Relaxed structures from a DFT study of Co substituting for Al at the coincidence interface of Al-terminated θ-CuAl2(001) with O-terminated α-quartz SiO2(0001)

They can include metastable forms and reference structures, such as a clean host or a free molecule. Learned potentials proposed many of the starting structures, and made any amorphous part.

A periodic cell (Al59CoCu30O60Si25), relaxed in r2SCAN with the first 33 atoms held:
175
Lattice="6.0007 6.0007 0 -12.0015 6.0007 0 0.1169 0.6609 22.6178" pbc="T T T"
Al 0.619 3.66 0.053
Al -5.55 5.508 0.087
Al 3.239 3.536 0.199
Al -7.924 4.222 0.271
Cu -5.971 8.107 0.367
Cu 0.267 1.267 0.821
Al 4.254 6.035 0.824
Al -0.19 6.169 0.822
Cu -5.81 2.96 0.87
Al -7.875 6.956 1.012
Cu -3.74 4.125 1.244
Al -4.161 9.247 1.242
Si 0.973 8.276 19.82
Si -8.948 5.575 20.029
Si -3.844 6.82 20.084
Si -0.735 3.488 20.204
Si -7.188 10.127 20.227
O -0.461 8.734 20.315
O -10.153 6.341 20.795
O -2.442 6.659 20.939
O -5.091 6.608 21.023
O 2.003 7.923 21.016
O -8.457 9.69 21.11
O -2.273 10.514 21.092
O 0.512 3.317 21.195
O -2.027 3.926 21.155
Al -1.923 8.589 21.187
O -5.868 10.186 21.176
Cu -9.641 8.009 22.038
Al -5.25 11.638 22.083
Al -3.192 2.905 22.272
Al -2.028 5.475 22.258
Cu 2.129 6.307 22.436
Cu -2.006 7.808 1.097
Cu -9.869 5.679 1.394
Cu -1.141 3.594 1.741
Cu -4.203 6.75 1.753
Cu 1.931 7.028 1.821
Cu -7.151 9.721 1.946
Al -2.238 5.662 2.856
Al 0.857 4.785 2.991
Al -5.204 4.75 3.088
Al -6.137 7.714 3.086
Al -0.225 7.701 3.12
Al -0.262 1.649 3.161
Al 2.763 2.861 3.23
Al -3.197 2.838 3.259
Al -8.093 5.746 3.289
Al 3.8 5.671 3.343
Al -3.038 8.578 3.349
Al -5.047 10.541 3.369
Cu -7.106 3.717 4.215
Cu -1.117 3.754 4.221
Cu -10.175 6.724 4.188
Cu -4.174 6.68 4.323
Cu 1.818 6.751 4.298
Cu -7.142 9.701 4.403
Al -3.152 4.706 5.444
Al -6.203 5.767 5.447
Al -0.166 5.754 5.449
Al -2.086 1.694 5.512
Al 0.924 2.739 5.467
Al -5.078 2.821 5.471
Al -8.126 7.68 5.515
Al -3.209 10.637 5.51
Al -6.203 11.797 5.528
Al 2.74 4.662 5.627
Al -2.081 7.595 5.558
Al -5.132 8.74 5.569
Cu -1.102 3.745 6.614
Cu -1.153 9.689 6.593
Cu -10.114 6.69 6.713
Cu -4.169 6.71 6.743
Cu 1.867 6.761 6.739
Cu -7.232 9.743 6.824
Al -7.908 5.843 7.688
Al -3.197 2.894 7.773
Al -0.173 7.65 7.767
Al -0.061 1.728 7.911
Al -5.149 4.715 7.91
Al -2.12 5.719 7.861
Al 3.912 5.91 7.906
Al -3.218 8.787 7.854
Al -5.199 10.695 7.858
Al 0.851 4.803 7.961
Al -9.3 8.78 7.976
Al -6.01 7.991 8.089
Cu -1.166 9.669 8.925
Cu -1.191 3.688 8.982
Cu -9.939 6.371 9.11
Cu -4.076 6.768 9.217
Cu 1.988 7.029 9.207
Cu -7.274 10.005 9.319
Co -6.364 6.133 9.479
Al -1.894 7.546 9.944
Al -7.97 7.719 10.025
Al 0.614 8.826 10.2
Al 0.652 3.809 10.464
Al -8.124 5.032 10.526
Al -2.398 2.404 10.582
Al -5.378 10.883 10.588
Al 3.34 5.577 10.702
Al -1.696 5.14 10.896
Al -10.426 7.577 11.083
Al -5.448 7.682 11.119
O -4.796 9.441 11.594
O 4.199 7.036 11.694
O -5.307 3.503 11.789
O -2.739 3.861 11.786
O -0.148 4.882 11.821
O -8.755 7.692 11.753
O -11.368 6.24 11.943
O -2.363 10.241 12.044
O 2.358 5.202 12.102
Si -4.121 3.988 12.72
O -6.301 7.558 12.657
Si -3.594 9.525 12.749
Si 5.333 6.709 12.845
Si 0.994 5.348 12.915
Si -7.818 7.727 13.101
O -4.255 5.523 13.215
O -3.368 7.986 13.222
O 0.601 6.809 13.507
O -0.325 2.051 13.642
O 5.009 5.495 13.83
O -8.137 9.143 13.798
O -4.007 3.01 14.009
O -3.971 10.432 14.037
O 1.021 4.273 14.126
O -8.358 6.58 14.074
Si -3.767 6.732 14.179
Si 1.104 7.829 14.677
Si -7.426 10.223 14.741
Si 0.094 3.134 14.78
Si -8.999 5.388 14.921
O -2.446 6.206 14.952
O -1.239 3.844 15.326
O -4.892 7.164 15.256
O -7.789 4.506 15.5
O -0.112 8.485 15.526
O -6.199 9.488 15.49
O 2.055 6.967 15.637
O 3.553 4.753 15.845
O 0.898 2.382 15.941
Si -1.925 5.121 16.037
O -9.919 6.013 16.079
Si -5.59 8.213 16.273
Si -0.853 9.601 16.439
Si 2.736 5.893 16.621
O -3.168 4.5 16.845
Si -10.466 7.274 16.923
O -0.861 5.904 16.965
O -6.746 7.42 17.093
O -5.769 4.548 17.179
O -4.464 8.782 17.277
O 1.604 5.086 17.455
O 3.758 6.768 17.501
O -1.846 8.924 17.546
O -9.253 7.961 17.748
Si -4.34 4.632 17.935
O -11.619 6.711 17.896
Si 0.252 5.683 18.124
Si -3.278 9.217 18.243
Si -7.748 7.773 18.33
Si 4.933 6.807 18.595
O -4.055 6.053 18.683
O -3.437 10.743 18.722
O 0.73 7.052 18.792
O -4.259 3.454 19.007
O -7.102 9.106 18.968
O -0.427 4.692 19.183
O -1.161 2.19 19.392
O -7.834 6.622 19.473
O 4.672 5.622 19.636
O -3.391 8.388 19.68

A periodic cell (Al59CoCu30O60Si25), relaxed in r2SCAN with the first 33 atoms held:
175
Lattice="6.0007 6.0007 0 -12.0015 6.0007 0 0.1169 0.6609 22.6178" pbc="T T T"
Al 0.619 3.66 0.053
Al -5.55 5.508 0.087
Al 3.239 3.536 0.199
Al -7.924 4.222 0.271
Cu -5.971 8.107 0.367
Cu 0.267 1.267 0.821
Al 4.254 6.035 0.824
Al -0.19 6.169 0.822
Cu -5.81 2.96 0.87
Al -7.875 6.956 1.012
Cu -3.74 4.125 1.244
Al -4.161 9.247 1.242
Si 0.973 8.276 19.82
Si -8.948 5.575 20.029
Si -3.844 6.82 20.084
Si -0.735 3.488 20.204
Si -7.188 10.127 20.227
O -0.461 8.734 20.315
O -10.153 6.341 20.795
O -2.442 6.659 20.939
O -5.091 6.608 21.023
O 2.003 7.923 21.016
O -8.457 9.69 21.11
O -2.273 10.514 21.092
O 0.512 3.317 21.195
O -2.027 3.926 21.155
Al -1.923 8.589 21.187
O -5.868 10.186 21.176
Cu -9.641 8.009 22.038
Al -5.25 11.638 22.083
Al -3.192 2.905 22.272
Al -2.028 5.475 22.258
Cu 2.129 6.307 22.436
Cu -2.011 7.807 1.082
Cu -9.873 5.681 1.417
Cu -1.135 3.606 1.761
Cu -4.19 6.738 1.768
Cu 1.947 7.056 1.807
Cu -7.157 9.671 1.958
Al -2.219 5.644 2.912
Al 0.844 4.796 3.015
Al -5.217 4.772 3.074
Al -6.127 7.666 3.118
Al -0.192 7.691 3.109
Al -0.28 1.628 3.16
Al 2.745 2.833 3.206
Al -3.164 2.859 3.281
Al 3.802 5.613 3.334
Al -8.063 5.714 3.278
Al -3.012 8.526 3.344
Al -5.045 10.476 3.387
Cu -10.181 6.679 4.125
Cu -7.084 3.69 4.207
Cu -1.084 3.72 4.304
Cu 1.849 6.747 4.276
Cu -4.149 6.642 4.369
Cu -7.152 9.641 4.424
Al -5.023 2.826 5.441
Al -2.055 1.686 5.516
Al 0.947 2.674 5.458
Al -6.152 5.718 5.514
Al -0.112 5.698 5.496
Al -8.139 7.607 5.505
Al -3.196 10.585 5.472
Al -6.23 11.738 5.491
Al 2.716 4.635 5.613
Al -3.07 4.682 5.558
Al -2.091 7.522 5.565
Al -5.139 8.679 5.622
Cu -10.164 6.628 6.649
Cu -1.123 9.657 6.568
Cu 1.933 6.766 6.707
Cu -0.974 3.676 6.785
Cu -4.17 6.676 6.834
Cu -7.287 9.666 6.835
Al -0.205 7.582 7.577
Al -8.028 5.698 7.658
Al -5.27 10.591 7.841
Al -0.143 1.464 7.876
Al -2.95 2.763 7.897
Al -5.025 4.555 7.87
Al -3.235 8.75 7.861
Al -6.282 7.696 8.015
Al -9.345 8.661 8.014
Al -2.209 5.579 8.065
Al 3.749 5.712 8.054
Al 0.74 5.061 8.207
Cu -1.071 9.468 8.889
Cu -10.07 6.309 9.065
Cu 1.899 7.048 9.231
Cu -0.706 3.413 9.322
Cu -4.345 6.78 9.339
Cu -7.331 9.744 9.356
Co -0.748 6.565 9.588
Al -8.576 4.747 10.178
Al -6.028 5.229 10.29
Al -8.212 7.403 10.255
Al -2.431 7.899 10.398
Al 0.346 8.367 10.513
Al 1.022 1.955 10.602
Al -2.513 2.37 10.615
Al -5.645 11.073 10.557
Al -5.723 8.251 10.711
Al 3.061 5.559 10.779
Al -1.477 4.977 11.079
O -2.662 9.466 11.541
O -5.474 3.851 11.629
O -2.915 3.887 11.65
O -11.69 6.538 11.679
O -9.457 8.04 11.69
O -5.168 9.682 11.801
O 3.846 7.032 11.886
O -7.029 7.714 11.869
O 1.932 5.076 11.98
Si -4.205 4.122 12.635
O -0.7 4.909 12.599
Si -3.802 9.509 12.703
Si -0.813 0.865 12.832
Si -8.293 8.057 12.842
Si 0.768 5.333 13.04
O -4.347 5.633 13.174
O 0.632 6.889 13.54
O -3.66 8.108 13.456
O -0.389 2.213 13.579
O -8.177 9.474 13.563
O -3.708 10.74 13.712
O -4.137 3.124 13.889
O 5.154 5.648 13.876
O -8.39 6.936 13.996
O 1.082 4.351 14.322
Si -3.893 6.736 14.269
Si 1.097 7.925 14.674
Si -7.412 10.353 14.669
Si 0.058 3.203 14.8
Si -8.881 5.624 14.791
O -2.544 6.236 14.984
O -7.65 4.736 15.333
O -5.056 7.05 15.342
O -6.232 9.448 15.322
O -1.269 3.878 15.407
O -0.12 8.59 15.522
O 2.116 7.136 15.631
O 3.595 4.858 15.812
O 0.813 2.32 15.909
O -9.853 6.05 16
Si -1.996 5.152 16.065
Si -5.717 8.217 16.253
Si -0.898 9.735 16.367
Si 2.708 5.969 16.579
O -3.27 4.507 16.808
Si -10.521 7.239 16.887
O -0.976 5.965 17.021
O -6.925 7.486 17.036
O -5.857 4.601 17.249
O 1.521 5.147 17.32
O -4.614 8.813 17.276
O -2.008 9.049 17.346
O 3.683 6.78 17.564
O -11.682 6.598 17.805
O -9.381 7.957 17.795
Si -4.396 4.643 17.945
Si 0.209 5.705 18.103
Si -3.375 9.246 18.192
Si -7.854 7.802 18.332
Si 4.916 6.789 18.588
O -4.069 6.051 18.687
O -3.492 10.754 18.733
O 0.726 7.045 18.8
O -4.272 3.453 18.997
O -7.162 9.121 18.952
O -0.412 4.68 19.167
O -1.103 2.184 19.371
O -7.854 6.628 19.451
O -3.385 8.373 19.613
O 4.675 5.627 19.655

A periodic cell (Al59CoCu30O60Si25, net moment 0.6 μB), relaxed in r2SCAN with the first 33 atoms held:
175
Lattice="6.0007 6.0007 0 -12.0015 6.0007 0 0.1169 0.6609 22.6178" pbc="T T T"
Al 0.619 3.66 0.053
Al -5.55 5.508 0.087
Al 3.239 3.536 0.199
Al -7.924 4.222 0.271
Cu -5.971 8.107 0.367
Cu 0.267 1.267 0.821
Al 4.254 6.035 0.824
Al -0.19 6.169 0.822
Cu -5.81 2.96 0.87
Al -7.875 6.956 1.012
Cu -3.74 4.125 1.244
Al -4.161 9.247 1.242
Si 0.973 8.276 19.82
Si -8.948 5.575 20.029
Si -3.844 6.82 20.084
Si -0.735 3.488 20.204
Si -7.188 10.127 20.227
O -0.461 8.734 20.315
O -10.153 6.341 20.795
O -2.442 6.659 20.939
O -5.091 6.608 21.023
O 2.003 7.923 21.016
O -8.457 9.69 21.11
O -2.273 10.514 21.092
O 0.512 3.317 21.195
O -2.027 3.926 21.155
Al -1.923 8.589 21.187
O -5.868 10.186 21.176
Cu -9.641 8.009 22.038
Al -5.25 11.638 22.083
Al -3.192 2.905 22.272
Al -2.028 5.475 22.258
Cu 2.129 6.307 22.436
Cu -2.008 7.808 1.098
Cu -9.872 5.681 1.418
Cu -1.143 3.63 1.753
Cu -4.212 6.752 1.782
Cu 1.929 7.044 1.813
Cu -7.16 9.688 1.958
Al -2.242 5.678 2.886
Al 0.848 4.797 3.004
Al -5.198 4.775 3.116
Al -6.139 7.696 3.129
Al -0.216 7.721 3.119
Al -0.284 1.647 3.153
Al 2.745 2.846 3.222
Al -3.206 2.849 3.271
Al 3.796 5.642 3.34
Al -8.08 5.743 3.302
Al -3.018 8.565 3.353
Al -5.051 10.493 3.384
Cu -10.198 6.694 4.147
Cu -7.098 3.725 4.247
Cu -1.116 3.754 4.242
Cu 1.822 6.741 4.29
Cu -4.165 6.693 4.389
Cu -7.152 9.676 4.425
Al -2.078 1.674 5.489
Al 0.93 2.699 5.468
Al -5.069 2.786 5.472
Al -3.143 4.706 5.499
Al -6.187 5.785 5.519
Al -0.168 5.761 5.476
Al -8.163 7.668 5.521
Al -3.205 10.601 5.513
Al -6.221 11.764 5.528
Al 2.76 4.621 5.623
Al -2.099 7.608 5.619
Al -5.147 8.716 5.641
Cu -1.065 3.71 6.623
Cu -1.121 9.71 6.611
Cu -10.148 6.641 6.657
Cu 1.913 6.702 6.738
Cu -4.177 6.717 6.848
Cu -7.237 9.694 6.865
Al -7.948 5.827 7.702
Al -0.153 7.56 7.735
Al -3.06 2.763 7.792
Al -4.995 4.604 7.832
Al -5.211 10.595 7.846
Al 0.978 4.667 7.897
Al -2.134 5.704 7.937
Al -0.003 1.702 7.995
Al 3.947 5.82 7.968
Al -3.152 8.738 7.981
Al -6.119 7.829 8.174
Al -9.103 8.495 8.195
Cu -0.998 9.556 8.895
Cu -1.117 3.73 8.992
Cu -10.059 6.288 9.047
Cu 2.02 6.931 9.223
Cu -4.065 6.79 9.379
Cu -7.247 9.824 9.424
Co -7.728 7.071 9.826
Al -8.505 4.816 10.185
Al -5.895 5.377 10.241
Al 0.552 8.505 10.316
Al 0.733 3.873 10.457
Al -2.126 7.955 10.454
Al -2.378 2.458 10.558
Al -5.522 11.064 10.603
Al -1.68 5.294 10.825
Al 3.376 5.565 10.778
Al -5.73 8.073 10.929
Al -10.194 7.658 10.983
O -5.303 3.969 11.497
O -2.493 9.582 11.567
O -2.723 3.956 11.736
O 4.19 7.109 11.683
O -4.995 9.664 11.704
O -0.131 4.942 11.774
O -8.688 7.423 11.823
O -11.355 6.441 11.864
O 2.371 5.335 12.197
Si -4.11 4.145 12.609
O -6.203 7.588 12.567
Si -3.68 9.54 12.687
Si -0.636 0.828 12.806
Si 0.959 5.403 12.92
Si -7.71 7.754 13.056
O -4.233 5.615 13.223
O -3.487 8.137 13.433
O 0.468 6.838 13.518
O -0.384 2.169 13.629
O -8.049 9.251 13.599
O -3.657 10.776 13.702
O -4.188 3.039 13.773
O 5.116 5.582 13.785
O 0.989 4.34 14.14
O -8.018 6.765 14.296
Si -3.829 6.792 14.252
Si 1.065 7.873 14.621
Si -7.387 10.286 14.628
Si 0.059 3.204 14.791
Si -8.848 5.539 14.886
O -2.488 6.285 15.001
O -1.27 3.916 15.347
O -4.981 7.108 15.328
O -6.179 9.507 15.397
O -7.813 4.484 15.504
O 2.138 7.064 15.502
O -0.076 8.521 15.566
O 3.568 4.808 15.727
O 0.859 2.42 15.935
O -9.912 6.072 15.973
Si -1.978 5.176 16.064
Si -5.653 8.24 16.267
Si 2.738 5.945 16.51
Si -0.878 9.606 16.468
O -3.246 4.515 16.806
Si -10.497 7.282 16.88
O -0.944 5.95 17.028
O -6.826 7.473 17.076
O -5.835 4.568 17.243
O 1.551 5.161 17.294
O -4.524 8.811 17.276
O 3.726 6.766 17.481
O -1.892 8.903 17.534
O -11.656 6.673 17.821
O -9.315 7.958 17.761
Si -4.376 4.641 17.943
Si 0.245 5.697 18.102
Si -3.319 9.218 18.236
Si -7.803 7.792 18.333
Si 4.915 6.802 18.567
O -4.057 6.054 18.683
O -3.441 10.748 18.717
O 0.748 7.04 18.803
O -4.261 3.452 19
O -7.134 9.115 18.963
O -0.373 4.664 19.161
O -1.147 2.187 19.373
O -7.848 6.632 19.467
O 4.674 5.62 19.619
O -3.41 8.389 19.674

A periodic cell (Al59CoCu30O60Si25, net moment 0.8 μB), relaxed in r2SCAN with the first 33 atoms held:
175
Lattice="6.0007 6.0007 0 -12.0015 6.0007 0 0.1169 0.6609 22.6178" pbc="T T T"
Al 0.619 3.66 0.053
Al -5.55 5.508 0.087
Al 3.239 3.536 0.199
Al -7.924 4.222 0.271
Cu -5.971 8.107 0.367
Cu 0.267 1.267 0.821
Al 4.254 6.035 0.824
Al -0.19 6.169 0.822
Cu -5.81 2.96 0.87
Al -7.875 6.956 1.012
Cu -3.74 4.125 1.244
Al -4.161 9.247 1.242
Si 0.973 8.276 19.82
Si -8.948 5.575 20.029
Si -3.844 6.82 20.084
Si -0.735 3.488 20.204
Si -7.188 10.127 20.227
O -0.461 8.734 20.315
O -10.153 6.341 20.795
O -2.442 6.659 20.939
O -5.091 6.608 21.023
O 2.003 7.923 21.016
O -8.457 9.69 21.11
O -2.273 10.514 21.092
O 0.512 3.317 21.195
O -2.027 3.926 21.155
Al -1.923 8.589 21.187
O -5.868 10.186 21.176
Cu -9.641 8.009 22.038
Al -5.25 11.638 22.083
Al -3.192 2.905 22.272
Al -2.028 5.475 22.258
Cu 2.129 6.307 22.436
Cu -2 7.806 1.08
Cu -9.873 5.681 1.413
Cu -1.149 3.576 1.747
Cu -4.191 6.747 1.749
Cu 1.936 7.02 1.822
Cu -7.175 9.678 1.977
Al -2.226 5.65 2.866
Al 0.835 4.782 2.998
Al -5.194 4.761 3.087
Al -6.122 7.681 3.104
Al -0.21 7.696 3.116
Al -0.268 1.625 3.163
Al 2.733 2.851 3.246
Al -3.195 2.825 3.263
Al -8.079 5.736 3.291
Al -3.001 8.553 3.326
Al 3.799 5.629 3.353
Al -5.042 10.489 3.398
Cu -7.084 3.712 4.209
Cu -1.113 3.726 4.243
Cu -10.187 6.684 4.168
Cu -4.141 6.67 4.327
Cu 1.823 6.721 4.305
Cu -7.142 9.662 4.442
Al -2.09 1.659 5.51
Al 0.924 2.684 5.494
Al -5.059 2.777 5.482
Al -3.137 4.687 5.472
Al -0.164 5.73 5.471
Al -6.163 5.771 5.464
Al -8.146 7.642 5.524
Al -3.188 10.595 5.513
Al -2.06 7.58 5.555
Al -5.109 8.697 5.62
Al -6.218 11.754 5.565
Al 2.757 4.604 5.655
Cu -1.094 3.699 6.631
Cu -1.116 9.69 6.568
Cu -10.127 6.624 6.686
Cu -4.119 6.697 6.769
Cu 1.881 6.694 6.764
Cu -7.2 9.66 6.875
Al -7.92 5.781 7.694
Al -3.163 2.789 7.788
Al -5.061 4.696 7.798
Al -0.187 7.58 7.768
Al 0.891 4.688 7.927
Al -5.14 10.563 7.863
Al -0.061 1.595 7.955
Al -2.146 5.657 7.962
Al 3.896 5.76 7.997
Al -9.24 8.636 8.032
Al -3.105 8.676 7.98
Al -6.035 7.76 8.098
Cu -0.983 9.634 8.868
Cu -1.163 3.596 8.978
Cu -9.994 6.32 9.095
Cu 1.943 6.956 9.253
Cu -4.089 6.704 9.361
Cu -7.213 9.739 9.421
Co -1.741 7.368 9.604
Al -7.938 7.304 10.058
Al -8.533 4.633 10.229
Al -5.933 5.337 10.276
Al 0.62 3.886 10.486
Al 0.255 8.352 10.485
Al -2.484 2.442 10.579
Al -5.505 11.024 10.596
Al -1.745 5.294 10.776
Al 3.329 5.562 10.751
Al -5.538 8.058 10.932
Al -10.429 7.664 11.029
O -5.382 3.908 11.52
O -4.827 9.636 11.632
O -2.798 3.946 11.711
O 4.122 7.088 11.711
O -8.78 7.582 11.746
O -0.231 4.933 11.803
O -11.423 6.375 11.914
O -2.36 10.17 11.911
O 2.289 5.247 12.128
O -6.292 7.673 12.503
Si -4.171 4.138 12.602
Si -3.589 9.618 12.748
Si -0.717 0.788 12.839
Si 0.905 5.381 12.906
Si -7.789 7.765 13.038
O -4.284 5.626 13.189
O -3.411 8.106 13.294
O 0.482 6.84 13.5
O -0.414 2.11 13.678
O -8.154 9.188 13.712
O -4.207 3.055 13.791
O 5.005 5.531 13.784
O -3.912 10.617 13.976
O 0.947 4.323 14.128
O -8.146 6.633 14.115
Si -3.815 6.82 14.183
Si 1.048 7.878 14.623
Si -7.457 10.261 14.68
Si 0.031 3.191 14.804
Si -8.928 5.494 14.918
O -2.504 6.273 14.961
O -4.969 7.191 15.25
O -1.296 3.908 15.351
O -6.235 9.527 15.448
O -7.808 4.511 15.513
O 2.116 7.074 15.514
O -0.105 8.515 15.562
O 3.515 4.805 15.774
O 0.854 2.451 15.96
Si -2.006 5.18 16.048
O -9.86 6.139 16.052
Si -5.656 8.251 16.259
Si 2.704 5.962 16.536
Si -0.891 9.61 16.467
O -3.274 4.525 16.79
Si -10.492 7.337 16.925
O -0.98 5.957 17.022
O -6.829 7.464 17.06
O -5.846 4.562 17.252
O 1.514 5.174 17.304
O -4.53 8.803 17.279
O 3.708 6.781 17.492
O -1.904 8.904 17.532
O -11.66 6.709 17.842
O -9.314 8.023 17.805
Si -4.386 4.639 17.945
Si 0.206 5.709 18.101
Si -3.327 9.218 18.239
Si -7.791 7.796 18.333
Si 4.903 6.809 18.574
O -4.061 6.051 18.685
O -3.453 10.745 18.723
O 0.723 7.046 18.801
O -4.256 3.447 18.997
O -7.101 9.103 18.974
O -0.397 4.666 19.158
O -1.165 2.185 19.391
O -7.847 6.624 19.454
O 4.666 5.614 19.61
O -3.412 8.388 19.675

A periodic cell (Al59CoCu30O60Si25), relaxed in r2SCAN with the first 33 atoms held:
175
Lattice="6.0007 6.0007 0 -12.0015 6.0007 0 0.1169 0.6609 22.6178" pbc="T T T"
Al 0.619 3.66 0.053
Al -5.55 5.508 0.087
Al 3.239 3.536 0.199
Al -7.924 4.222 0.271
Cu -5.971 8.107 0.367
Cu 0.267 1.267 0.821
Al 4.254 6.035 0.824
Al -0.19 6.169 0.822
Cu -5.81 2.96 0.87
Al -7.875 6.956 1.012
Cu -3.74 4.125 1.244
Al -4.161 9.247 1.242
Si 0.973 8.276 19.82
Si -8.948 5.575 20.029
Si -3.844 6.82 20.084
Si -0.735 3.488 20.204
Si -7.188 10.127 20.227
O -0.461 8.734 20.315
O -10.153 6.341 20.795
O -2.442 6.659 20.939
O -5.091 6.608 21.023
O 2.003 7.923 21.016
O -8.457 9.69 21.11
O -2.273 10.514 21.092
O 0.512 3.317 21.195
O -2.027 3.926 21.155
Al -1.923 8.589 21.187
O -5.868 10.186 21.176
Cu -9.641 8.009 22.038
Al -5.25 11.638 22.083
Al -3.192 2.905 22.272
Al -2.028 5.475 22.258
Cu 2.129 6.307 22.436
Cu -2.005 7.805 1.082
Cu -9.872 5.683 1.426
Cu -1.152 3.593 1.733
Cu -4.197 6.743 1.766
Cu 1.936 7.047 1.787
Cu -7.142 9.682 1.945
Al -2.218 5.657 2.877
Al 0.851 4.768 2.975
Al -0.286 1.616 3.148
Al -5.208 4.758 3.099
Al -6.133 7.677 3.11
Al -0.205 7.718 3.103
Al -3.19 2.834 3.247
Al -9.243 8.831 3.204
Al 3.811 5.606 3.333
Al -8.069 5.715 3.294
Al -2.989 8.548 3.336
Al -5.032 10.48 3.397
Cu -10.188 6.685 4.132
Cu -1.115 3.718 4.232
Cu 1.835 6.725 4.234
Cu -7.088 3.704 4.273
Cu -4.152 6.673 4.348
Cu -7.134 9.646 4.421
Al -0.156 5.708 5.393
Al -2.067 1.654 5.46
Al 0.911 2.694 5.456
Al -5.034 2.799 5.45
Al -3.137 4.688 5.474
Al -6.153 5.747 5.511
Al -8.154 7.65 5.496
Al -3.187 10.591 5.524
Al -6.22 11.741 5.532
Al 2.754 4.59 5.604
Al -2.066 7.574 5.57
Al -5.125 8.707 5.626
Cu -1.096 3.675 6.646
Cu -10.178 6.662 6.644
Cu 1.944 6.694 6.647
Cu -1.09 9.696 6.675
Cu -4.149 6.715 6.801
Cu -7.216 9.674 6.865
Al -7.979 5.861 7.595
Al -0.152 7.489 7.572
Al -3.126 2.725 7.801
Al -5.041 4.682 7.903
Al 0.808 4.802 7.917
Al -2.224 5.629 7.902
Al -3.078 8.689 7.936
Al -5.149 10.576 7.857
Al -0.09 1.651 7.967
Al 3.875 5.765 7.951
Al -9.3 8.699 8.043
Al -6.142 7.764 8.078
Cu -0.743 9.272 9.022
Cu -1.173 3.666 9.094
Cu -10.036 6.357 9.059
Cu 1.84 6.863 9.164
Cu -4.206 6.795 9.357
Cu -7.274 9.788 9.435
Co -0.625 6.218 9.473
Al -2.543 10.54 9.967
Al -8.012 7.202 10.089
Al -6.015 5.293 10.372
Al -2.138 7.816 10.439
Al -2.652 2.38 10.543
Al -5.556 11.146 10.579
Al 0.652 4.31 10.65
Al 3.25 5.621 10.752
Al -5.626 8.213 10.848
Al 1.49 1.888 10.897
Al -1.887 5.113 11.052
O -2.519 9.427 11.489
O -3.102 3.85 11.642
O -4.983 9.78 11.72
O -11.536 6.576 11.788
O 3.942 7.067 11.825
O -8.88 7.627 11.75
O -5.7 4.394 11.859
O 1.897 5.226 11.91
O -0.527 4.788 12.218
O -6.355 7.681 12.383
Si -4.357 4.238 12.672
Si -3.641 9.593 12.66
Si -0.758 0.893 12.833
Si -7.82 7.905 12.972
Si 0.736 5.381 13.053
O -3.956 5.681 13.273
O -3.55 8.258 13.533
O -8.093 9.408 13.521
O -0.45 2.228 13.649
O 0.42 6.854 13.613
O -3.538 10.888 13.593
O -4.332 3.13 13.845
O 5.141 5.649 13.839
O 1.062 4.338 14.246
O -8.076 6.932 14.234
Si -3.786 6.875 14.323
Si -7.398 10.341 14.633
Si 1.011 7.925 14.687
Si 0.023 3.237 14.829
Si -8.812 5.642 14.832
O -2.474 6.48 15.171
O -1.278 4.042 15.32
O -5.038 7.098 15.314
O -6.218 9.495 15.361
O -7.75 4.622 15.471
O 2.122 7.119 15.532
O -0.135 8.532 15.644
O 3.562 4.85 15.737
O -9.911 6.115 15.918
O 0.758 2.412 15.985
Si -1.991 5.256 16.111
Si -5.7 8.237 16.254
Si 2.722 5.98 16.521
Si -0.911 9.683 16.474
O -3.262 4.537 16.797
Si -10.529 7.272 16.878
O -6.887 7.484 17.05
O -0.954 5.977 17.101
O -5.854 4.606 17.273
O 1.545 5.168 17.288
O -4.585 8.816 17.276
O 3.713 6.788 17.496
O -1.963 8.987 17.497
O -11.668 6.615 17.811
O -9.357 7.958 17.768
Si -4.385 4.649 17.946
Si 0.257 5.698 18.127
Si -3.379 9.239 18.233
Si -7.837 7.799 18.327
Si 4.913 6.794 18.57
O -4.052 6.058 18.684
O -3.497 10.761 18.731
O 0.779 7.032 18.819
O -4.264 3.451 18.991
O -7.154 9.116 18.958
O -0.358 4.666 19.179
O -1.123 2.187 19.362
O -7.855 6.627 19.449
O 4.661 5.62 19.625
O -3.421 8.389 19.661
